* Na4GaBr5 [C2/m]: r²SCAN+rVV10 shifted to the HSE06 gap refractive index at 589 nm (along b) 1.89, refractive index at 589 nm (nearly perpendicular to the bc plane) 1.90, refractive index at 589 nm (at 9° from c) 1.91
* monoclinic Sn₄PdP₂ [P2/m, No. 10]: r²SCAN+rVV10 reflectance (450 nm) 43 %, reflectance (550 nm) 49 %, reflectance (633 nm) 46 %, reflectance (650 nm) 46 %
* trigonal ScBi₂Ba₃O₉ [P3̄m1, No. 164]: DFT (r2SCAN) elastic constant (C11) 234 GPa, elastic constant (C12) 76.6 GPa, elastic constant (C13) 81.8 GPa, elastic constant (C33) 229 GPa, elastic constant (C44) 84.5 GPa, elastic constant (C14) -7.0 GPa
* orthorhombic GaMnF₅ [Immm, No. 71]: r²SCAN+U volume 13 Å³/atom